DFT results

formula; symmetry; case; theory; remark; result
4H-SiC; P63mc; Mg on Si's site next to interstitial C, 4H polytype, charge +1, spin 1/2, on the quasi-cubic site of Si, about Cs symmetry, nucleus: Mg with 5 C at 1.89 to 2.11 Å and 3 Si at 2.32 to 2.55 Å, part of the defect, 1.91 Å from the atom with the most spin; r²SCAN on HSE06 geometries; -; "²⁵Mg quadrupolar coupling constant C_Q -26.8 MHz; Voronoi atomic spin population ρ 0.021 electrons"
CoYGe₂; Cmcm, No. 63; -; r²SCAN + spin-orbit coupling; not checked against measurements; "product of bulk resistivity and electron mean free path for current along a, with constant mean free path 11.7 ×10⁻¹⁶ Ω m²; ρ₀λ product along b (constant mean free path approximation) 37.0 ×10⁻¹⁶ Ω m²; c-axis ρ₀λ figure of merit in the constant-mean-free-path approximation 9.37 ×10⁻¹⁶ Ω m²; product of bulk resistivity and electron mean free path, averaged over current directions, with constant mean free path 13.7 ×10⁻¹⁶ Ω m²"
elementary step CH₃CHC* + * → CH₂CHC* + H* on Rh(100); -; -; r²SCAN+rVV10//rev-vdW-DF2; not checked against measurements; ΔE_r (each adsorbed species calculated separately) -0.16 eV
protonolysis reaction Al(C₂H₅)₂I(g) + HI(g) → Al(C₂H₅)I₂(g) + C₂H₆(g); -; -; ωB97X-D3(BJ); -; "R_Al–C (reacting bond in reactant 1) 1.95 angstrom; MBO of the reacting Al–C bond in reactant 1 1.06; q_Hirshfeld(Al) in the first reactant 0.51 e; second reactant's reacting H–I bond length 1.61 angstrom; Mayer bond order of the reacting H-I bond in the second reactant 0.99"
amorphous indium-zinc oxide (5:1 In:Zn); -; In atom (bonded to 6 O at 2.13 to 2.30 Å), pristine, quenched model 7; LAK on r²SCAN geometries; "such values missed their lab check, which had only other elements; a learned potential made the glass"; C_Q(¹¹⁵In) 153 MHz
IrF₆ adsorbate on the Si-terminated (011) surface of IrSi (axis setting b < a < c) precovered with 19.1 Ir atoms per nm²; -; slab cell with a surface area of 1.57 nm²; RPBE//rev-vdW-DF2; the same calculation in rev-vdW-DF2 missed its lab check on clean surfaces; adsorbate binding energy (negative = attractive) -0.97 eV
ZnMgSe₂; P4̄m2, No. 115; phosphorus incorporated on the zinc sublattice, ordered phase of the alloy; hybrid DFT (HSE06); -; "nearest-neighbour distance d_NN of P (neighbour: Se), charge 0 2.37 angstrom; displacement of P from the lattice site in charge state 0 1.11 angstrom; nearest-neighbour distance d_NN of P (neighbour: Se), charge -1 2.43 angstrom; displacement of P from the lattice site in charge state -1 0.93 angstrom; nearest-neighbour distance d_NN of P (neighbour: Se), charge -2 2.44 angstrom; displacement of P from the lattice site in charge state -2 1.63 angstrom"
α-cristobalite SiO2(101) with 4.9 single silanols per nm²; -; band of the antisymmetric Si-O stretch of O bonded to two Si (one mode per cell) at the reacting site before the step Si-O-H* + HfCl4 → Si-O-HfCl3* + HCl (earlier: SiCl4 binds at O-H and loses Cl as HCl, then H2O replaces the grafted group's Cl with OH, releasing HCl (three times)), 1.6 nm² cell; DFT (PBEsol); such values missed their lab check in r2SCAN+rVV10; vibrational frequency in the harmonic approximation 1161 cm-1
amorphous In-Ga-Zn-O (In:Ga:Zn = 1:4:1); -; metal atom (of those within 4 Å) whose 1s level changes most at interstitial H (charge +1); r²SCAN ΔSCF; "not checked against measurements; a learned potential made the glass; without the cell's charged background, about 0.2 eV higher per unit of positive charge; some sites include a lasting rearrangement of the glass"; "Zn 2p XPS binding-energy shift from the element's average in the defect-free film (lowest of 5 sites occupied by Zn) -0.27 eV; Zn 2p core-level binding energy shift relative to the Zn average in the defect-free film (maximum over 5 sites where the atom is Zn) 0.96 eV"
perovskite BaZrO3 with 1 Bi for Ba and 1 Na for Ba in 8 formula units; -; lowest arrangement found, stress-free, space group Pm, pseudocubic axes a ≤ b ≤ c, single domain at 0 K and fixed strain; DFT (PBEsol); "not checked against measurements; the cell is polar, so this may be a frozen ferroelectric's response"; "effective k value along b over ±1 MV/cm 59.2; induced polarization ΔP_b at 1 MV/cm (E ∥ b, polarity with the weaker response) 4.79 μC/cm²; volumetric capacitive energy density at 1 MV cm⁻¹ along b, for the field sign giving the smaller induced polarization 2.35 J/cm³"
alpha-alumina; -; zirconium incorporated on the aluminum sublattice, total spin moment of 0 μB in the +1 charge state and 1 μB in the 0 charge state; hybrid DFT (HSE06); "the carrier changes its orbital on the way; such barriers missed their lab check, and real ones can be far lower"; non-radiative electron-capture barrier by Marcus theory, starting from charge state +1 0.14 eV
layered hexagonal ZnS doped with 8.33 cat% Ca, held flat; -; 0 GPa, Zn₄₄Ca₄S₄₈ quasirandom supercell, single configuration; r²SCAN+rVV10; -; "volume/cation 40.20 Å³; c/a lattice parameter ratio 1.453"